DFT results

vdW-DF gives LaOsAl$_4$ (#51) (remark: doubtful: it includes the strain energy of another functional's geometry) a formation energy of -0.52 eV per atom.
rMS-RPBEl gives Mn$_2$PtPdNi$_4$ (#25) (remark: doubtful: it includes the strain energy of another functional's geometry) a formation energy of -0.26 eV per atom.